| Formula | Symmetry | Case | Theory | Ionization potential [eV] |
|---|---|---|---|---|
| C5A3 (C5A3) | - | (100) surface plane, terminated by 2 O over CaAl, from the bulk band edges | r²SCAN | 5.50 |
| perovskite CuSeO3 | Pnma | (110) surface, ending in O over Se, O, O and 2 Cu, from the bulk band edges | HSE06 | 7.64 |
| Ba3In4O9 | R32 | (02-27) surface, ending in BaIn2O3 (out of Ba3In4O7) over O, from the bulk band edges | r²SCAN | 4.88 |
| LiCaMgSiN$_3$(11-1) surface | #12 | terminated by CaN over LiMg, from the bulk band edges | HSE06 | 3.58 |
| Ag$_2$CdSiSe$_2$S$_2$(110) surface | #5 | terminated by a half layer of Cd over Se, from the bulk band edges | HSE06 | 5.92 |
| Hf$_3$SiO$_8$(111) surface | #215 | terminated by O over 3 O and Hf$_3$Si, from the bulk band edges | r²SCAN | 7.21 |
| ordered Na$_{0.25}$Li$_{0.75}$NH$_2$(112) surface | #82 | terminated by NaLiH over H, from the bulk band edges | r²SCAN | 4.24 |
| rhombohedral chromic bromide(01-15) surface | - | terminated by Br over Br, from the bulk band edges | r²SCAN+U+rVV10 | 7.10 |
| Tl$_2$Hg$_3$S$_4$(001) surface | #15 | terminated by Tl over S, from the bulk band edges | HSE06 | 5.46 |
| two-layer pseudowollastonite (monocalcium silicate) | #15 | (11-1) surface plane, terminated by Ca over O, SiO, O and Ca, from the bulk band edges | HSE06 | 7.89 |
| CaCd2P2 | P-3m1 | (10-10) surface, ending in half a plane of Ca over CdP, from the bulk band edges | HSE06 | 3.45 |
| Nb$_2$O$_3$ (diniobium trioxide) | #148 | (21-34) surface plane, terminated by Nb$_2$O$_3$ over Nb$_2$O$_3$, from the bulk band edges | HSE06 | 3.23 |